Computed values

The (110) surface plane of Al5MgSc4 (P4/mmm, no. 123) (slab thickness = 4.5 Å) was studied in HSE06, where its mean density of states in a window of roughly ±0.2 eV centred on EF equals 0.545 states/eV per atom.
Within PBEsol, the (001) surface plane of Cr6PtRh5 (Immm, no. 71) (slab thickness = 11.2 Å) (remark: doubtful) is found to have a mean density of states in a window of roughly ±0.2 eV centred on EF of 1.204 states/eV per atom and a spin polarisation of the electronic states near the Fermi level of 14.93 %.
The (11-20) surface plane of AuNiSbSn (P3m1, no. 156) (slab thickness = 10.3 Å) was studied in HSE06, where its mean density of states in a window of roughly ±0.2 eV centred on EF equals 0.378 states/eV per atom.
Within optPBE-vdW, the (10-11) surface plane of Ag3In3Mg (R-3, no. 148) (slab thickness = 12.7 Å) is found to have a mean density of states in a window of roughly ±0.2 eV centred on EF of 0.390 states/eV per atom.
Within r2SCAN, the (11-20) surface of Zr2ZnN (R-3m) (8.1 Å film) is found to have a mean density of states in a window of roughly ±0.2 eV centred on EF of 0.572 states/eV per atom.
The (0001) surface plane of Co3Ga4 (R-3m, no. 166) (slab thickness = 6.4 Å) was studied in PBEsol, where its mean density of states in a window of roughly ±0.2 eV centred on EF equals 0.629 states/eV per atom.
The (110) surface of TiVMoCo (F-43m) (4.2 Å film) was studied in HSE06, where its mean density of states in a window of roughly ±0.2 eV centred on EF equals 0.622 states/eV per atom.
Within HSE06, the (001) surface plane of beta-LiSn (slab thickness = 17.1 Å) is found to have a mean density of states in a window of roughly ±0.2 eV centred on EF of 0.334 states/eV per atom.
Within TM, Ir3Ru (Pm-3m, no. 221) is found to have a mean density of states in a window of roughly ±0.2 eV centred on EF of 0.945 states/eV per atom and a mean Fermi velocity ⟨vF⟩ of 6.565 10⁵ m/s.
The (10-10) surface plane of Au5Cu (P-62m, no. 189) (slab thickness = 17.0 Å) was studied in r2SCAN, where its mean density of states in a window of roughly ±0.2 eV centred on EF equals 0.276 states/eV per atom.
Within r2SCAN, the (100) surface plane of GaLa3Zn2 (Cmmm, no. 65) (slab thickness = 5.2 Å) is found to have a mean density of states in a window of roughly ±0.2 eV centred on EF of 0.930 states/eV per atom.
The (010) surface plane of AlHf2Nb (Cmcm, no. 63) (slab thickness = 9.9 Å) was studied in TM, where its mean density of states in a window of roughly ±0.2 eV centred on EF equals 1.199 states/eV per atom.
Within HSE06, the (11-20) surface plane of Co2CuNi (R3m, no. 160) (slab thickness = 7.4 Å) is found to have a mean density of states in a window of roughly ±0.2 eV centred on EF of 0.212 states/eV per atom, a spin polarisation of the electronic states near the Fermi level of 15.90 % and a largest on-site spin moment of 2.265 Bohr magnetons.
Within HISS, a (100)-cut slab of Fe4Ni5Pd4 (about 9 Å thick, orientation given in the ordered crystal's axes, with platinum in place of the outermost iron) (remark: doubtful: the cells may be in different spin or electronic states, so their differences needn't come from the stated change) is found to have a mean density of states in a window of roughly ±0.2 eV centred on EF of 0.187 states/eV per atom and a spin polarisation of the electronic states near the Fermi level of -9.24 %.
Within PBEsol, the (11-20) surface of In3PSb2 (P-3m1) (6.0 Å film) is found to have a mean density of states in a window of roughly ±0.2 eV centred on EF of 0.464 states/eV per atom.
Within r2SCAN+SOC, AlAu2CaGa (P4/nmm, no. 129) is found to have a mean density of states in a window of roughly ±0.2 eV centred on EF of 0.400 states/eV per atom.